## Na₃As [Fm3̄m], uniaxial strain ∥ [110]: -1.5%
optB88-vdW results
energy relative to the unstrained cell: 0.472 meV/atom
uniaxial stress, positive in tension: -0.464 GPa

## ordered Hf₀.₅Ti₀.₅O₂ [I4̄m2], biaxially strained by -1.6% in the (001) plane
DFT-PBE results
energy relative to the unstrained cell: 5.534 meV/atom
mean in-plane stress, positive in tension: -4.348 GPa

## ZnCdSSe [P3m1], -2.25% biaxial strain in (0001), no Poisson relaxation
DFT (LDA) results
energy relative to the unstrained cell: 11.37 meV/atom
mean in-plane stress, positive in tension: -3.575 GPa

## HgZnTe2 [P3m1], -1.5% biaxial strain in the (0001) plane
DFT-PBE results
energy relative to the unstrained cell: 3.610 meV/atom
mean in-plane stress, positive in tension: -1.145 GPa